Task: estimate the r²SCAN+rVV10 result for the 4-formula-unit perovskite SrTiO3 cell containing 1 Al and 1 Nb in place of Ti atoms (lowest-energy configuration found, relaxed to zero stress, space group P4/m) (remark: not checked against measurements).
Answer: average length of the bonds to strontium 2.702 Å, shortest Sr–ligand distance 2.630 Å, ECN of Sr 10.9, maximum displacement of strontium atoms from their ideal sites 0.15 Å, average length of the bonds to niobium 1.978 Å and shortest Nb–ligand distance 1.977 Å

Task: estimate the r2SCAN result for a Ga atom (with a share of the trapped electrons; neighbours O at 1.88, 1.89 and 1.91 Å; nearest metal In at 2.79 Å; 3.29 Å from the defect) at interstitial H (charge -1; as a hydroxyl; nearest metals Ga at 2.6 Å, Zn at 2.6 Å, Zn at 2.8 Å, In at 2.9 Å and In at 3.1 Å) in InGaZnO4 with an amorphous structure (remark: such values missed their lab check; a learned potential made the glass; metals trap two of the electrons, and in HSE06 such forms are almost never as stable as charge +1).
Answer: ⁷¹Ga quadrupolar coupling constant C_Q -17.8 MHz and ηQ 0.71

Q: What does r2SCAN give for an O atom (bonded to 3 In; to 3 In and 1 Ga without the defect; 1.75 Å from the defect) at interstitial H (charge -1; as a hydroxyl; nearest metals Ga at 2.5 Å, In at 2.7 Å, In at 3.0 Å, In at 3.0 Å and In at 3.3 Å) in amorphous 3:1:1 indium-gallium-zinc oxide (remark: not checked against measurements; a learned potential made the glass; it may ionize in a larger cell; metals trap two of the electrons, and in HSE06 such forms are almost never as stable as charge +1; includes a lasting rearrangement of the glass; without the cell's charged background, about 0.2 eV higher per unit of positive charge; with the core hole its sign may differ)?
A: The initial-state O 1s binding energy relative to the average for oxygen in the defect-free film is -0.15 eV and the O 1s binding energy shift without final-state effects, relative to the same atom in the absence of the defect is -0.93 eV.

Q: What does r²SCAN+rVV10 give for Na-for-Sn substitution in a freestanding 1T-phase SnS2 monolayer (remark: such values missed their lab check)?
A: The trap level Et − Ev (−/2−) is 2.17 eV, the trap depth Ec − Et (−/2−) is -0.22 eV and the (-1/-2) charge transition level relative to the vacuum level is -4.94 eV.

Q: What does one-shot HSE06 on r²SCAN+rVV10 orbitals and geometries give for free-standing wz-AlN(11-20) (bulk space group P6_3mc, thickness of 10 cation layers) (biaxially strained by -2%, no adsorbates) (remark: not checked against measurements; the k-mesh can miss a band edge)?
A: The VBM depth below the mean vacuum level of the two faces is 6.63 eV, the EA (average of both surfaces) is 2.21 eV and the theoretical band gap (counting any surface states) is 4.42 eV.

Q: What does PBE0-D3(BJ) give for the gas-phase reaction Si(NEtMe)4 + H2O → Si(NEtMe)3(OH) + HNEtMe (remark: not checked against measurements)?
A: The reaction enthalpy ΔHr at T = 298 K is -36.3 kJ mol⁻¹ and the reaction entropy change at 298 K, 1 bar is 56 J/(mol K).

Q: What does ωB97M-V/SMD//B3LYP-D4 give for the intermediate in the aqueous cleavage of the Si-Si bond of SiH(SiH3)2-SiH3 (a cluster model of silicon) by water (helped by H3PO4) (3 further explicit waters, etchant at 1 mol/L, associative path; at this point: adduct)?
A: The WBI of the Si–Si bond to the leaving group is 0.75, the IAO net charge q(Si) of the central atom is 0.34 e, the IAO partial charge of the leaving silicon atom is 0.15 e and the WBI of the newly formed Si–O bond is 0.33.

Task: estimate the RPBE//rev-vdW-DF2 result for the reaction Mo(CH2CHCH2)(CO)* → Mo(CO)* + CH2CHCH2* on Mo(110).
Answer: forward activation barrier from the adsorbed reactant 0.76 eV

Task: estimate the r2SCAN result for an O vacancy in a stack of amorphous HfO2 between TaN(001) electrodes (5.7 Å from the electrode's outer plane at interface 2, in the amorphous HfO2, at a site bonded to 4 Hf, 8.0×10¹³ per cm²) (remark: one site in one model).
Answer: defect charge state with EF aligned to the electrode Fermi level 0.00 e, number of electrons transferred from the defect to the electrode (Bader) -0.01 and minimum Hf–Hf separation across the vacancy 3.20 Å

Task: estimate the PBEsol result for polar orthorhombic (Pca21) HfO2 with Mg on 3.12% of the cation sites and compensating vacancies on 1.56% of the O sites ((111) film, -2% biaxial strain, Hf31MgO63 SQS cell, homogeneous polarization switching with polar and spacer layers interchanged) (remark: not checked against measurements).
Answer: polarization reversal barrier 60.1 meV per formula unit, energy offset of the reversed-polarization state from the starting state, without dopant migration 26.8 meV per formula unit and spontaneous polarisation along c, taken as half the switched charge 54.6 μC cm⁻²

Task: estimate the RPBE + transition-state theory with r²SCAN vibrations result for surface V_Rh on RhSi(010) (MnP prototype, Rh/Si termination) (ideal truncation of the bulk crystal) (remark: the same calculation in r2SCAN missed its lab check on pure metals' adatoms; a lower path may exist).
Answer: log10 of the defect diffusivity perpendicular to [100] in cm²/s at 300 °C -22.0, log10 of the surface mass-transport diffusivity δD (cm³/s) at 100 °C across [100], stoichiometric crystal -50.3, log10 of the surface mass-transport diffusivity δD (cm³/s) at 300 °C across [100], stoichiometric crystal -35.4 and log10 of the surface mass-transport diffusivity δD (cm³/s) at 400 °C across [100], stoichiometric crystal -31.3

Task: estimate the r²SCAN+rVV10 result for the reaction O-H* + MoCp2H2 → O-MoH(C5H5)2* + H2 (MoCp2H2 = bis(cyclopentadienyl)dihydridomolybdenum) on amorphous SiO2 surface with an OH density of 4.1 nm⁻² (1.45 nm² supercell) (remark: one patch of a glass that a learned potential made; the reference surface relaxed to a lower form; the slab has a lower form; the surface rearranged as it relaxed).
Answer: interatomic distance across the newly formed Mo–O bond in the relaxed product 2.18 Å